An H atom (neighbours Zn at 1.58 Å (which has 4 O), Zn at 1.90 Å (4 O); nearest O at 2.32 and 2.70 Å) at an O vacancy holding one H (charge -1; as H on metal; the missing O was bonded to 1 In and 3 Zn; nearest metals In at 1.4 Å, Zn at 2.2 Å, Zn at 2.4 Å, Zn at 3.0 Å and In at 3.2 Å) in amorphous InGaZnO₄ (a-InGaZnO₄) was studied in HSE06 on r2SCAN geometries (remark: such values missed their lab check, which had only other elements; a learned potential made the glass; metals trap two of the electrons, and in HSE06 such forms are almost never as stable as charge +1; includes a lasting rearrangement of the glass), where its ²H quadrupole coupling C_Q (eQV_zz/h) equals 0.078 MHz and its quadrupolar asymmetry equals 0.14.